Simulation summary

the study of a defect in HSE06 (with r2SCAN+rVV10's lattice and size correction) run on Mg2PI (P-3m1, #164), O atom occupying a P lattice site finished: O donor level below the conduction band minimum (HSE06) = 0.62 eV, defect acceptor charge transition level (CTL) relative to EV from the HSE06 hybrid functional = 2.41 eV, deepest defect transition level measured from the nearer of the VBM and CBM (HSE06) = 0.62 eV
the study of a defect in HSE06 (with r2SCAN's lattice and size correction) run on AgPN2 (I-42d, #122), O atom occupying a N lattice site finished: O donor level below the conduction band minimum (HSE06) = 0.97 eV, defect acceptor charge transition level (CTL) relative to EV from the HSE06 hybrid functional = 2.39 eV, deepest defect transition level measured from the nearer of the VBM and CBM (HSE06) = 0.97 eV
the study of a defect in HSE06 (with r2SCAN's lattice and size correction) run on YWN3 (Pnma), O on N's site finished: O donor level below the conduction band minimum (HSE06) = 0.71 eV, defect acceptor charge transition level (CTL) relative to EV from the HSE06 hybrid functional = 3.09 eV, deepest defect transition level measured from the nearer of the VBM and CBM (HSE06) = 0.71 eV